Computed values

interfacial B in the Rh(111)/SiO2(0001) coincidence interface (crystalline SiO2, α-quartz structure, O-terminated), one solute atom per 0.81 nm², matched at 13:4 surface cells, rotated by 13.9°, SiO2 strained by -1.5% and -1.5% by r2SCAN (remark: not checked against measurements; an idealized interface, with no sites tried inside the SiO2; the host has moments that may be an artifact; the fracture surfaces are metastable; the bare oxygen-rich face may have a lower form) → E_seg,FS (interstitial site in bulk Rh, solute on the Rh fracture surface, negative if favourable) -0.92 eV
amorphous Al2O3 with 7.2 OH per nm², reaction [C2H3O2]* + MoF6 → F* + [C2H3O2]MoF5* at a full inhibitor layer of acetic acid (bound by AcOH + OH* → C2H3O2* + H2O; 5.4 per nm²), 1.11 nm² cell, gas at 10 Pa by transition-state theory on rev-vdW-DF2//r2SCAN+rVV10 (remark: not checked against measurements; from a constrained structure, not a true saddle; one patch of a glass that a learned potential made; the constraint may raise the top; the reference layer relaxed to a lower form; the slab has a lower form; with estimated vibrations) → log10 of the first-order rate constant for reaction of the adsorbed species, in s⁻¹, at 400 °C -4.4
CH3C(CH)N* → CH2C(CH)N* + H* on the Si-terminated (10-11) surface of hexagonal MoSi2 by r2SCAN+rVV10//rev-vdW-DF2 (remark: not checked against measurements) → reaction energy relative to isolated adsorbed species, without coadsorbate interactions 0.12 eV
an isolated pair of neutral B and Mn atoms, lowest electronic state found, spin-unrestricted by scalar-relativistic PBE0 (remark: unlike r2SCAN's) → net number of unpaired electrons at 1.5 Å 2
rutile titanium dioxide, substitutional W impurity at the Ti site (W_Ti), charge +1, spin 1/2, about D2h symmetry, nucleus: O with 3 Ti at 1.94 to 1.96 Å, 5.44 Å from the atom with the most spin, mean of 4 alike by DD-PBE0 on HSE06 geometries → isotropic ¹⁷O hyperfine constant A_iso -2.54 MHz, ¹⁷O axial hyperfine parameter b with A∥ = a + 2b 0.15 MHz, quadrupolar coupling constant χ of oxygen-17 1.38 MHz, Voronoi atomic spin population ρ 0.000 electrons
gaseous Et2S2, name: diethyl disulfide by ωB97M-V//ωB97X-D3(BJ) (remark: not checked against measurements) → VDE of the anion 1.90 eV
gas-phase protolysis Ru(EtCp)(dmpd) + HCOOH → Ru(EtCp)(HCOO) + Hdmpd, Hdmpd: 2,4-dimethyl-1,3-pentadiene, dmpd: 2,4-dimethylpentadienyl by ωB97M-V//ωB97X-D3(BJ) (remark: this method missed its lab check on transition metals' reaction enthalpies) → enthalpy of reaction at 298 K 108.7 kJ mol⁻¹, free enthalpy of reaction ΔrG at 100 °C and 1 bar 84.9 kJ mol⁻¹, free enthalpy of reaction ΔrG at 200 °C and 1 bar 79.2 kJ mol⁻¹, free enthalpy of reaction ΔrG at 300 °C and 1 bar 73.6 kJ mol⁻¹, free enthalpy of reaction ΔrG at 400 °C and 1 bar 68.0 kJ mol⁻¹
gas-phase reaction Hf(CF3)Cl3 → Hf(CF3)Cl2 + Cl by a collision-limit estimate on CCSD(T)//PBE0-D3(BJ) (remark: not checked against measurements; a species has a lower, rearranged form) → log10 of the upper-bound first-order rate constant (s⁻¹) in the high-pressure limit at 200 °C -39.1, log10 of the upper-bound first-order rate constant (s⁻¹) in the high-pressure limit at 300 °C -29.2, log10 of the upper-bound first-order rate constant (s⁻¹) in the high-pressure limit at 400 °C -22.1